Computed values

compound  symmetry  system  functional  remark  result
4H-CSi  P63mc, No. 186  Mg atom occupying a Si lattice site complexed with a Ga atom occupying a Si lattice site, ground-state configuration in each charge state  HSE06 hybrid DFT  the pair may not be bound; not checked against measurements  lowest principal value of the defect elastic dipole, q = -2, Fermi energy at the valence-band maximum (expansion positive) 15.3 eV; P2 (principal elastic dipole components ordered P1 ≤ P2 ≤ P3, positive = expansive), q = -2, EF = E_VBM 18.8 eV; largest principal value of the elastic dipole tensor in charge state -2 with the Fermi level at the VBM (positive for lattice expansion) 20.5 eV
corundum (Al2O3)  -  Au interstitial defect, ground-state configuration in each charge state  HSE06 hybrid DFT  a doubtful state; not checked against measurements  lowest principal value of the defect elastic dipole, q = -1, Fermi energy at the valence-band maximum (expansion positive) 31.9 eV; P2 (principal elastic dipole components ordered P1 ≤ P2 ≤ P3, positive = expansive), q = -1, EF = E_VBM 44.7 eV; largest principal value of the elastic dipole tensor in charge state -1 with the Fermi level at the VBM (positive for lattice expansion) 51.3 eV